When the Ti_Al–Hf_Al pair in Al1 N1 (charge 0, spin 1, about C1 symmetry, nucleus: N with 3 Al at 1.88 to 1.90 Å and 1 Hf at 2.09 Å, 4.8 Å from the atom with the most spin) is calculated with r²SCAN on HSE06 geometries (remark: in a test radical the isotropic part was over 25% off the all-electron value), the ¹⁴N isotropic hyperfine coupling constant is 3.65 MHz and the nitrogen-14 anisotropic hyperfine parameter (A∥ − a)/2 is 0.61 MHz.